Simulation summary

LDA run on IrMnO4 (P2/m), +2% equibiaxial strain in (100), other strain components zero finished: N(E) within ~0.2 eV of E_F = 0.492 states/eV per atom, spin polarisation of the electronic states near the Fermi level = 31.40 %, maximum local spin moment = 2.745 Bohr magnetons
HSE run on CCl2N2Sr2 (P-3m1) finished: E_f = -1.6 eV/atom
r²SCAN run on BaCoP2V (I-4m2), at p = 1.5 GPa finished: magnetic moment = 0.5 μB per atom
r²SCAN run on Bi2Ge3O9 (P63/m) finished: theoretical E_g = 3.6 eV
optPBE-vdW run on Ba2In7Sn (P-4m2) finished: E_f = -0.4 eV/atom
r²SCAN+rVV10 run on copper metasilicate (CuSiO3) (Pmma), -2.4% equibiaxial strain in (001), other strain components zero (remark: not the ground state) finished: maximum local spin moment = 0.693 Bohr magnetons
r²SCAN run on BaLi4Sr2 (Immm) finished: N(E) within ~0.2 eV of E_F = 0.767 states/eV per atom
r²SCAN run on CNb10Si6 (P-31m) finished: N(E) within ~0.4 eV of E_F = 0.451 states/eV per atom
r²SCAN+D3(BJ) run on C3H9ClSi (P21/m), at p = 1.5 GPa (remark: doubtful) finished: hole effective mass (harmonic mean over directions) = 1.644 mₑ
HSE run on Cd2Sn3O8 (C2/m) (remark: doubtful: it includes the strain energy of another functional's geometry) finished: E_f = -1.5 eV/atom
HSE run on GaGe2Ru8 (Immm) finished: N(E) within ~0.4 eV of E_F = 0.569 states/eV per atom
vdW-DF-cx run on FePSe (P21/c), under uniaxial strain of +1.5% in the [001] direction, other dimensions fixed finished: theoretical minimum direct band gap = 0.625 eV
LDA run on FeI3 (C2/m) finished: maximum local spin moment = 3.275 Bohr magnetons
WC run on Ba2O6ScSr (Fm-3m) finished: N(E) within ~0.2 eV of E_F = 1.603 states/eV per atom
SevenNet-0+D3(BJ) (machine-learned potential) run on ZrTiPt2Si2 (R3m) finished: G_VRH = 21.25 GPa, E_Hill = 61.20 GPa, C11 = 197.1 GPa, C12 = 154.4 GPa, C13 = 155.4 GPa, C33 = 198.3 GPa
M06 run on Ca2Se4Si (P21/m) finished: theoretical E_g = 3.6 eV